| Compound | System | Functional | Remark | Result |
|---|---|---|---|---|
| clean Si(100) (p(2×2), buckled dimers) | one impact of a neutral 35 eV Ar atom, perpendicular impact, aimed 1.79 Å laterally from a surface Si atom at the very top and 0.84 Å from a deeper Si atom 1.4 Å beneath the top, 0 K slab | r²SCAN | not checked against measurements; not converged with the k-mesh; one trajectory, not a mean | total-energy difference, final state (relaxed slab, departed species at rest) minus initial state (undisturbed slab, free projectile) 6.88 eV |
| bare monoclinic HfO2(-111) | one impact of a neutral 5 eV H atom, incident along the normal, on a line that passes 0.80 Å from O 1.2 Å below the top and 1.59 Å from Hf 1.2 Å below the top, slab at 0 K | PBEsol on r2SCAN geometries | not checked against measurements; one trajectory, not a mean; too near zero to tell its sign | post-impact energy change, relaxed slab holding the H plus departed species at rest, referenced to the pristine slab plus free projectile 0.01 eV |